DFT results

r2SCAN predicts that F5HfK [Cmce] has a mean atomic volume of 14.4 A^3/atom.
optB86b-vdW gives S2Se2Tl2Zn [C2] a mean atomic volume of 26.3 A^3/atom.